Calculated properties

Task: estimate the r2SCAN+U result for Magnéli phase V6O11.
Answer: shear modulus μ 97.3 GPa, E 251 GPa, Poisson ratio 0.29, crystal density 4.65 g/cm³, bulk modulus under hydrostatic loading 197 GPa and universal elastic anisotropy index 0.33

Task: estimate the r2SCAN result for Ta4CSe5 (C2/m).
Answer: shear modulus μ 51.3 GPa, E 123 GPa, Poisson ratio 0.20, crystal density 9.69 g/cm³, bulk modulus under hydrostatic loading 63.2 GPa and universal elastic anisotropy index 0.66

Q: What does r2SCAN give for hexagonal Ti2SiC (No. 194)?
A: The shear modulus μ is 128 GPa, the E is 309 GPa, the Poisson ratio is 0.21, the crystal density is 4.39 g/cm³, the bulk modulus under hydrostatic loading is 174 GPa and the universal elastic anisotropy index is 0.08.

Q: What does r2SCAN+rVV10 give for triclinic C8H6O6Pb (No. 2)?
A: The shear modulus μ is 15.3 GPa, the E is 39.6 GPa, the Poisson ratio is 0.30, the crystal density is 3.30 g/cm³, the bulk modulus under hydrostatic loading is 26.4 GPa and the universal elastic anisotropy index is 4.0.

Q: What does r2SCAN give for tetragonal CaSc2Cu3 (No. 123)?
A: The shear modulus μ is 32.0 GPa, the E is 83.6 GPa, the Poisson ratio is 0.30, the crystal density is 4.81 g/cm³, the bulk modulus under hydrostatic loading is 71.3 GPa and the universal elastic anisotropy index is 0.16.

Task: estimate the r2SCAN result for BaNiSn (C2/m).
Answer: shear modulus μ 20.0 GPa, E 49.3 GPa, Poisson ratio 0.23, crystal density 6.22 g/cm³, bulk modulus under hydrostatic loading 26.3 GPa and universal elastic anisotropy index 1.9

Q: What does r2SCAN give for orthorhombic Ag2Au7In2 (No. 71)?
A: The shear modulus μ is 21.7 GPa, the E is 61.3 GPa, the Poisson ratio is 0.41, the crystal density is 14.5 g/cm³, the bulk modulus under hydrostatic loading is 117 GPa and the universal elastic anisotropy index is 1.8.

Q: What does r2SCAN give for cubic LiIn (No. 227)?
A: The shear modulus μ is 19.8 GPa, the E is 50.9 GPa, the Poisson ratio is 0.29, the crystal density is 5.08 g/cm³, the bulk modulus under hydrostatic loading is 39.5 GPa and the universal elastic anisotropy index is 4.0.
Experimentally, LiIn (Fd-3m) has a density of 5.158 g/cm³ (single crystal, 293 K) and a bulk modulus of 47 GPa.

Q: What does r2SCAN give for tetragonal ScZr2InB (No. 123)?
A: The shear modulus μ is 83.7 GPa, the E is 199 GPa, the Poisson ratio is 0.19, the crystal density is 5.81 g/cm³, the bulk modulus under hydrostatic loading is 107 GPa and the universal elastic anisotropy index is 0.16.

Task: estimate the r2SCAN result for hexagonal Ba2Sr3In6 (No. 187).
Answer: shear modulus μ 15.3 GPa, E 39.2 GPa, Poisson ratio 0.28, crystal density 5.34 g/cm³, bulk modulus under hydrostatic loading 30.3 GPa and universal elastic anisotropy index 0.22

Q: What does r2SCAN give for tetragonal ZrCo4Sn6 (No. 121)?
A: The shear modulus μ is 53.2 GPa, the E is 139 GPa, the Poisson ratio is 0.30, the crystal density is 8.55 g/cm³, the bulk modulus under hydrostatic loading is 118 GPa and the universal elastic anisotropy index is 0.38.

Q: What does r2SCAN give for rhombohedral Mg2Rh3As (No. 166)?
A: The shear modulus μ is 64.2 GPa, the E is 169 GPa, the Poisson ratio is 0.32, the crystal density is 7.58 g/cm³, the bulk modulus under hydrostatic loading is 152 GPa and the universal elastic anisotropy index is 0.47.

Q: What does r2SCAN give for monoclinic LaN2 (No. 15)?
A: The shear modulus μ is 45.3 GPa, the E is 119 GPa, the Poisson ratio is 0.32, the crystal density is 6.31 g/cm³, the bulk modulus under hydrostatic loading is 107 GPa and the universal elastic anisotropy index is 1.6.

Task: estimate the r2SCAN+U result for Zn4CoO5 (P3m1).
Answer: shear modulus μ 40.3 GPa, E 111 GPa, Poisson ratio 0.38, crystal density 5.61 g/cm³, bulk modulus under hydrostatic loading 149 GPa and universal elastic anisotropy index 0.10

Task: estimate the r2SCAN+rVV10 result for orthorhombic Pd2S3 (No. 63).
Answer: shear modulus μ 18.9 GPa, E 48.6 GPa, Poisson ratio 0.29, crystal density 5.14 g/cm³, bulk modulus under hydrostatic loading 28.4 GPa and universal elastic anisotropy index 4.8

Task: estimate the r2SCAN result for tetragonal Sr2PtAgN (No. 123).
Answer: shear modulus μ 34.1 GPa, E 87.7 GPa, Poisson ratio 0.29, crystal density 7.23 g/cm³, bulk modulus under hydrostatic loading 60.9 GPa and universal elastic anisotropy index 1.5

Task: estimate the r2SCAN result for tetragonal AgB2O4 (No. 122).
Answer: shear modulus μ 92.1 GPa, E 234 GPa, Poisson ratio 0.27, crystal density 4.66 g/cm³, bulk modulus under hydrostatic loading 170 GPa and universal elastic anisotropy index 0.24

Task: estimate the r2SCAN result for hexagonal ordered Sr0.5Ca0.5Cu2Ge (No. 187).
Answer: shear modulus μ 34.9 GPa, E 88.8 GPa, Poisson ratio 0.27, crystal density 5.65 g/cm³, bulk modulus under hydrostatic loading 61.4 GPa and universal elastic anisotropy index 2.0

Q: What does r2SCAN+U give for cubic Ba2MnSnO6 (No. 225)?
A: The shear modulus μ is 110 GPa, the E is 270 GPa, the Poisson ratio is 0.22, the crystal density is 6.97 g/cm³, the bulk modulus under hydrostatic loading is 163 GPa and the universal elastic anisotropy index is 0.04.

Task: estimate the r2SCAN result for orthorhombic TiNiRhAu (No. 47).
Answer: shear modulus μ 103 GPa, E 266 GPa, Poisson ratio 0.29, crystal density 12.1 g/cm³, bulk modulus under hydrostatic loading 213 GPa and universal elastic anisotropy index 0.42

Q: What does r2SCAN give for orthorhombic RhCuZn6 (No. 25)?
A: The shear modulus μ is 50.9 GPa, the E is 135 GPa, the Poisson ratio is 0.33, the crystal density is 8.70 g/cm³, the bulk modulus under hydrostatic loading is 130 GPa and the universal elastic anisotropy index is 0.40.

Q: What does r2SCAN give for tetragonal Fe2Rh9Ir (No. 123)?
A: The shear modulus μ is 140 GPa, the E is 357 GPa, the Poisson ratio is 0.27, the crystal density is 12.5 g/cm³, the bulk modulus under hydrostatic loading is 261 GPa and the universal elastic anisotropy index is 0.42.

Task: estimate the r2SCAN result for orthorhombic HfFe5B2 (No. 71).
Answer: shear modulus μ 117 GPa, E 296 GPa, Poisson ratio 0.26, crystal density 9.01 g/cm³, bulk modulus under hydrostatic loading 207 GPa and universal elastic anisotropy index 1.1

Task: estimate the r2SCAN result for orthorhombic YIrGa2 (No. 63).
Answer: shear modulus μ 37.7 GPa, E 101 GPa, Poisson ratio 0.34, crystal density 9.56 g/cm³, bulk modulus under hydrostatic loading 96.3 GPa and universal elastic anisotropy index 2.7

Q: What does r2SCAN give for monoclinic ordered In0.5Ga0.5 (No. 11)?
A: The shear modulus μ is 12.2 GPa, the E is 33.9 GPa, the Poisson ratio is 0.38, the crystal density is 6.82 g/cm³, the bulk modulus under hydrostatic loading is 48.7 GPa and the universal elastic anisotropy index is 4.7.

Q: What does r2SCAN+rVV10 give for rhombohedral YOCl (No. 166)?
A: The shear modulus μ is 22.5 GPa, the E is 57.4 GPa, the Poisson ratio is 0.28, the crystal density is 4.05 g/cm³, the bulk modulus under hydrostatic loading is 33.7 GPa and the universal elastic anisotropy index is 3.9.

Task: estimate the r2SCAN result for hexagonal Sc2NiAl3 (No. 194).
Answer: shear modulus μ 81.6 GPa, E 196 GPa, Poisson ratio 0.20, crystal density 3.82 g/cm³, bulk modulus under hydrostatic loading 108 GPa and universal elastic anisotropy index 0.01

Q: What does r2SCAN give for CdSO3 (R-3)?
A: The shear modulus μ is 19.1 GPa, the E is 51.7 GPa, the Poisson ratio is 0.35, the crystal density is 4.48 g/cm³, the bulk modulus under hydrostatic loading is 58.2 GPa and the universal elastic anisotropy index is 1.2.

Q: What does r2SCAN give for K2Si2O5 (Cc)?
A: The shear modulus μ is 30.5 GPa, the E is 73.4 GPa, the Poisson ratio is 0.20, the crystal density is 2.58 g/cm³, the bulk modulus under hydrostatic loading is 38.2 GPa and the universal elastic anisotropy index is 0.59.
In the lab, K2Si2O5 (amorphous) shows a shear modulus of 18 GPa and a Young's modulus of 48.9 GPa. In the lab, K2Si2O5 (phase not stated) shows a density of 2.456 g/cm³ (298 K).

Task: estimate the r2SCAN result for tetragonal ZrPtZn5 (No. 123).
Answer: shear modulus μ 49.5 GPa, E 130 GPa, Poisson ratio 0.31, crystal density 8.74 g/cm³, bulk modulus under hydrostatic loading 113 GPa and universal elastic anisotropy index 2.4

Task: estimate the r2SCAN result for trigonal K2Mg2Si2O7 (No. 162).
Answer: shear modulus μ 80.7 GPa, E 199 GPa, Poisson ratio 0.23, crystal density 3.33 g/cm³, bulk modulus under hydrostatic loading 122 GPa and universal elastic anisotropy index 0.46

Task: estimate the r2SCAN result for CaNi2Pt3 (P6/mmm).
Answer: shear modulus μ 79.2 GPa, E 205 GPa, Poisson ratio 0.29, crystal density 12.5 g/cm³, bulk modulus under hydrostatic loading 163 GPa and universal elastic anisotropy index 0.05